Calculations on the clean (2×2) adatom-reconstructed Si(111) surface, with rest atoms, after uptake of 2.6 F atoms/nm² (1.53 nm² slab cell) with r2SCAN+rVV10 (remark: a rebuilt layer, which a real surface needn't reach) yield a mean Bader charge before the modification (surface Si bonded to 1 F of the added atoms) of 0.05 e, a mean Bader charge after the modification (surface Si bonded to 1 F of the added atoms) of 0.88 e, a mean length of the intact back bonds to Si before the modification (surface Si bonded to 1 F of the added atoms) of 2.392 Å and a mean length of the intact back bonds to Si after the modification (surface Si bonded to 1 F of the added atoms) of 2.378 Å.
With r2SCAN, we obtain for polar orthorhombic (Pca21) Hf0.5Zr0.5O2 with Zn on 3.12% of the cation sites and compensating vacancies on 1.56% of the O sites ((111) film at 0% biaxial strain, one quasi-random Zr16Hf15ZnO63 cell, uniform polarization reversal with oxygen crossing the cation planes, through Pbcm) (remark: the same calculation in r2SCAN+rVV10 missed its lab check; real films switch at far lower fields) an intrinsic coercive field from the path's steepest slope (forward) of 16.5 MV/cm and an intrinsic coercive field from the path's steepest slope (backward) of 16.0 MV/cm.
With r2SCAN, we obtain for a freestanding 0.64 nm (112̄0) film of Al₃Ir (P6₃/mmc, hexagonal) (3-layer slab) a density of states at the Fermi level of 0.336 states/(eV atom).
With rev-vdW-DF2, we obtain for an ordered monolayer of the aminosilane C10H16F9NSi (O-H* + R-SiMe2(NMe2) → O-SiMe2R* + HNMe2, R = 1H,1H,2H,2H-perfluorohexyl) on silanol-terminated alpha-quartz SiO₂(0001) (9.7 OH nm⁻², all geminal) (coverage 1.95 molecules nm⁻², 2 per surface cell) (remark: this kind of calculation missed its lab check; such changes were mostly too negative) a change in work function on coating (the step in the vacuum level, with no band bending) of -0.06 eV.
With DD-r2SCAN, we obtain for a N interstitial defect (Nᵢ) in α-Al₂O₃ (total spin moment of 1 μB in the 0 charge state and 0 μB in the -1 charge state, with a metastable structure in the -1 charge state) (remark: from an extrapolated curve; such barriers missed their lab check, and real ones can be far lower) a classical capture barrier from the configuration-coordinate curves (hole capture at charge -1) of 2.02 eV.
With HISS, we obtain for a complex of a Si vacancy defect and a C-on-Si antisite (Vac_{Si}–C_{Si}) in 4H-SiC (Si_h–Si_k site pair, M(q = -2) = 2 μ_B, M(q = -3) = 1 μ_B) (remark: the spin is unsure; such values missed their lab check) a vertical emission energy if radiative (electron capture at charge -2) of 0.11 eV, a vertical photoionization energy (electron release from charge -3) of 0.98 eV, a vertical emission energy if radiative (hole capture at charge -3) of 2.70 eV and a vertical photoionization energy (hole release from charge -2) of 3.57 eV.
Calculations on the reaction 2 Mo(N(CH3)2)4(g) + (CH3)2NNH2(g) → Mo2N(s) + 11/2 HN(CH3)2(g) + 7/2 CH3NCH2(g) with RPBE//rev-vdW-DF2 (remark: this method missed its lab check, putting depositions too far uphill) yield an electronic reaction energy of -1.74 eV, a reaction free energy with each gas at 1 bar (200 °C) of -6.57 eV, a reaction free energy with each gas at 1 bar (300 °C) of -7.51 eV and a reaction free energy with each gas at 1 bar (400 °C) of -8.44 eV.
Calculations on a complex of Si replacing B and C replacing B (Si_{B}–C_{B}) in BN (F4̄3m, cubic) (charge +1, spin 1/2, about Cs symmetry, nucleus: Si with 4 N at 1.63 to 1.69 Å, part of the defect, 2.84 Å from the atom with the most spin) with HSE06 (remark: this charge is never the stable one; the isotropic part lacks core polarization) yield an isotropic ²⁹Si hyperfine coupling a of 6.68 MHz and an axial ²⁹Si hyperfine coupling b (A∥ = a + 2b) of 0.57 MHz.
With PBE0-D3(BJ)/SMD//B3LYP-D4, we obtain for HF-mediated In–N bond scission in the InN model cluster InF₂(H₂O)-NHIn(OH)₂(H₂O) in water (3 additional explicit water molecules, 1 M etchant, pathway in which the metal first binds the incoming group) (remark: this method missed its lab check; the metal has fewer neighbors than in many solids, so may react far more easily than its film; the metal may hold too few waters; ωB97M-V's barriers on metals are below measured ones; forms with a further bridge, which can be much lower, were left out) a Gibbs energy barrier at 25 °C (largest rise from the reactants or any minimum reached first) of 70.6 kJ/mol and a log10 of the Eyring rate per bond in s⁻¹ (25 °C, 1 mol/L of etchant) of 0.4.
With r2SCAN-D4//ωB97X-D3(BJ), we obtain for the gas-phase conversion of WO₂(CH₃O)Cl to WO₂(CH₃O)₂ via protonolysis by CH₃OH with release of HCl (remark: the same calculation in ωB97M-V missed its lab check on transition metals' reaction enthalpies) a reaction enthalpy at 298 K of 10.4 kJ/mol.
Calculations on a Ta atom (in C8H24N4Ta; bonded to 4 N, and to 2 O of the surface) of the adsorbed product of the step O-H* + Ta(NMe2)5 → O-Ta(NMe2)4* + HNMe2 on hydroxyl-terminated wurtzite ZnO(0001) with bridging OH at a surface density of 5.6 nm⁻² (adsorbed at an areal density of 0.92/nm²) with PBEsol ΔSCF on r2SCAN+rVV10 geometries (remark: not checked against measurements; the slab has an unscreened polarization field; the product may have lower forms; less sure for a transition metal in a compound) yield a core-level Ta 4f7/2 binding-energy shift (relative to Ta bonded to 5 N in gaseous Ta(NMe2)5) of -1.77 eV.
Calculations on N replacing O (N_{O}) in hexagonal La₂O₃ (total spin moment of 1 μB in the +4 charge state and 2 μB in the +3 charge state, with a metastable structure in the +4 charge state) with DD-r2SCAN (remark: may be a broken-symmetry spin state; one charge is never the lowest (negative U)) yield a mass-weighted displacement ΔQ between the charge states (+4/+3) of 3.61 amu^½ Å and a largest displacement of an atom between the charge states (+4/+3) of 0.11 Å.
Calculations on a complex of an O interstitial and Zr replacing Hf (Oᵢ–Zr_{Hf}) in ferroelectric orthorhombic HfO₂ (charge -1, spin 1/2, about C1 symmetry, nucleus: Hf with 8 O at 2.02 to 2.88 Å, 2.88 Å from the atom with the most spin) with HSE06 (remark: this charge is never the stable one; the electron may be partly the host's own; the isotropic part lacks core polarization) yield a principal ¹⁷⁷Hf hyperfine value (smallest in size) of -7.12 MHz, a principal ¹⁷⁷Hf hyperfine value (middle in size) of -7.17 MHz and a principal ¹⁷⁷Hf hyperfine value (largest in size) of -8.11 MHz.
Calculations on the reaction Al(N(CH3)2)* → Al* + N(CH3)2* on Al/Rh-terminated RhAl(110) precovered with 5.9 P per nm² (slab cell with a surface area of 1.01 nm²) with optB88-vdW//rev-vdW-DF2 (remark: the same calculation in rev-vdW-DF2 missed its lab check on clean surfaces' barriers; the surface itself rearranges; the barrier may be too high, as the path starts above the reactants' lowest state) yield an activation barrier from the adsorbed reactant of 1.48 eV and a reverse activation barrier from the separately adsorbed products of 0.44 eV.
Calculations on the reaction Si2Cl6 → SiCl3* + SiCl3* (dissociative adsorption; SiCl3 = trichlorosilyl) on bare amorphous InGaZnO4 (1.16 nm² cell) with r2SCAN+rVV10 (remark: one patch of a glass that a learned potential made) yield a highest occupied level of the slab (before the step, relative to vacuum) of -7.24 eV, a lowest unoccupied level of the slab (before the step, relative to vacuum) of -5.32 eV and a change in the cell's outward dipole (with the products adsorbed, from the surface before the step) of 0.32 e Å.
Calculations on adsorbed SiH₂CH₃ on the mixed Co/Si-terminated (100) surface of CoSi with an ethylcyclopentadienyl (EtCp) precoverage of 1.9 per nm² (slab cell with a surface area of 1.56 nm²) with rev-vdW-DF2 (remark: this method missed its lab check on clean surfaces) yield a formation energy (against CH4(g), SiH4(g) and H2(g)) of -1.02 eV.
With rev-vdW-DF2//r2SCAN+rVV10, we obtain for the reaction Ni* + 4 CO(g) → Ni(CO)4(g) at the added Ni atom (originally bonded to 3 Ni) on Ni(111) + adatom (1.30 nm² slab cell) (remark: not checked against measurements) an overall reaction energy per atom removed of -3.98 eV.
With HISS, we obtain for oxygen vacancy with incorporated nitrogen near the interface between amorphous SiO₂ and the amorphous InGaZnO₄ beneath it (within non-crystalline SiO₂, 5.6 Å from interface no. 1) (remark: one site in one model; a lower state of another sort isn't counted; not checked against measurements) a binding energy (positive if bound) relative to a free N atom (charge +2 before and after) of 0.30 eV, a binding energy (positive if bound) relative to a free N atom (Fermi level at mid-gap of amorphous InGaZnO4) of 0.32 eV and a binding energy (positive if bound) relative to a free N atom (Fermi level at the CBM of amorphous InGaZnO4) of 3.90 eV.
With HSE06+D3(BJ), we obtain for an S vacancy near the interface of amorphous HfO2 on monolayer MoS2 (1.5 Å into the monolayer MoS2 from interface 1, at a site bonded to 3 Mo) (remark: one site in one model; a nearby site is lower; a lower state of another sort isn't counted; a broken-symmetry spin state; this method missed its lab check) an effective correlation energy U (charge 0) of 1.24 eV and an effective correlation energy U (charge -1) of 0.55 eV.
Calculations on CH3CH2CHCH2 adsorbed on Rh(100) with r2SCAN+rVV10//rev-vdW-DF2 (remark: the same calculation in rev-vdW-DF2 missed its lab check) yield an adsorption energy (negative if bound) of -1.83 eV and a formation energy (against CH4(g) and H2(g)) of 2.06 eV.
Calculations on an O vacancy near the interface of Hf0.5Zr0.5O2/SiO2 on Si(001) (2.7 Å into the amorphous SiO2 from interface 2, the first interface of SiO2 with Hf0.5Zr0.5O2, at a site bonded to 2 Si, Fermi level at the VBM of Si, against O2 molecules) with HSE06 (remark: one site in one model; not converged with the cell's size; not checked against measurements) yield a formation energy (charge +2) of 5.25 eV.
Calculations on interstitial N₂ in a-InGaZnO with In:Ga:Zn = 5:1:6 (mean across sites adjacent to voids) with HISS (remark: a learned potential made the glass; not checked against measurements; a lower hop is often missed; one hop doesn't show how mobile it is) yield a lowest single-hop barrier (charge 0, N2 moves to another place) of 1.79 eV.
With r2SCAN, we obtain for an In atom (bonded to 6 O at 2.06 to 2.61 Å) in amorphous InGaZnO_x (In/Ga/Zn molar ratio 10/1/1) (defect-free, melt-quenched sample 5) (remark: such values missed their lab check, which had only other elements; a learned potential made the glass) a quadrupole coupling C_Q of ¹¹⁵In of 252 MHz and a field-gradient asymmetry η of 0.15.
With HSE06 on r2SCAN geometries, we obtain for an O atom (bonded to 1 In and 3 Zn; 3.16 Å from the defect) at interstitial H (charge +1; as a hydroxyl; nearest metals Zn at 2.3 Å, In at 2.5 Å, In at 2.6 Å, In at 2.8 Å and In at 2.9 Å) in amorphous In-Zn oxide (In:Zn = 1:2) (remark: such values missed their lab check; a learned potential made the glass) a quadrupole coupling C_Q of ¹⁷O of 2.81 MHz.